Computed values

LaCu2Zn10 in Fmmm was studied in DFT (r2SCAN), where its N(EF) equals 0.28 per eV per atom.
ZrRh3In2 in Cmmm was studied in DFT (r2SCAN), where its N(EF) equals 0.50 per eV per atom.
MoCrIr2 in P4/mmm was studied in DFT (r2SCAN), where its N(EF) equals 0.71 per eV per atom.
Within DFT (r2SCAN), ZrNbNi2Ge4 in P4mm is found to have a N(EF) of 0.34 per eV per atom.
Within DFT (r2SCAN), ScTa4B6 in Cmmm is found to have a N(EF) of 0.17 per eV per atom.
BaCa3Pt in Pm-3m was studied in DFT (r2SCAN), where its N(EF) equals 0.62 per eV per atom.
Cu2Au4AlSn in R-3m was studied in DFT (r2SCAN), where its N(EF) equals 0.25 per eV per atom.
Within DFT (r2SCAN), PdPtAuBi in F-43m is found to have a N(EF) of 0.51 per eV per atom.
Within DFT (r2SCAN), LaInGe2 in P4/mmm is found to have a N(EF) of 0.44 per eV per atom.
Within DFT (r2SCAN), ScCoIn5 in P4/mmm is found to have a N(EF) of 0.36 per eV per atom.
Y4Se3S in Pm-3m was studied in DFT (r2SCAN), where its N(EF) equals 0.49 per eV per atom.
ScMg2Cu9 in R-3m was studied in DFT (r2SCAN), where its N(EF) equals 0.45 per eV per atom.
Within DFT (r2SCAN), VPd5Pt4 in C2/m is found to have a N(EF) of 0.94 per eV per atom.
Within DFT (r2SCAN), Ca2Ru2Al in Immm is found to have a N(EF) of 0.42 per eV per atom.
Pd6BAs2 in P21/c was studied in DFT (r2SCAN), where its N(EF) equals 0.38 per eV per atom.
Ca2CoPtO6 in P-1 was studied in r2SCAN+U, where its N(EF) equals 0.52 per eV per atom.
Within DFT (r2SCAN), Sc3Mg7 in C2/m is found to have a N(EF) of 0.70 per eV per atom.
Ba2Zn4Ga in P21/m was studied in DFT (r2SCAN), where its N(EF) equals 0.60 per eV per atom.
Within DFT (r2SCAN), Ba2Ag3ZnAl4 in P-4m2 is found to have a N(EF) of 0.63 per eV per atom.
Within DFT (r2SCAN), Sr2Au6Sn3 in P-62m is found to have a N(EF) of 0.41 per eV per atom.
Within DFT (r2SCAN), Zr2Ta4C3As3 in C2/c is found to have a N(EF) of 0.22 per eV per atom.
Ti4Ru3Pd in Pmmm was studied in DFT (r2SCAN), where its N(EF) equals 0.77 per eV per atom.
Within r2SCAN+rVV10, Y6Sn2AsTe3 in C2/m is found to have a N(EF) of 0.21 per eV per atom.
La3RhSn in Pnma was studied in DFT (r2SCAN), where its N(EF) equals 0.74 per eV per atom.
Within DFT (r2SCAN), Ca5Pd2Ga in I4/mcm is found to have a N(EF) of 0.27 per eV per atom.
Within DFT (r2SCAN), Y4AlTe in Pnma is found to have a N(EF) of 0.70 per eV per atom.
Ti2V3Ni in R-3m was studied in DFT (r2SCAN), where its N(EF) equals 0.88 per eV per atom.
Within DFT (r2SCAN), PrCo9Si4 in I4/mcm is found to have a N(EF) of 0.39 per eV per atom.
Nb6Ru5Ir in Cm was studied in DFT (r2SCAN), where its N(EF) equals 0.51 per eV per atom.
Within DFT (r2SCAN), La2NiPt3Sb4 in P-4m2 is found to have a N(EF) of 0.32 per eV per atom.
Within DFT (r2SCAN), CrCu3Au12 in P4/mmm is found to have a N(EF) of 0.31 per eV per atom.
RhPdPt2 in R-3m was studied in DFT (r2SCAN), where its N(EF) equals 1.17 per eV per atom.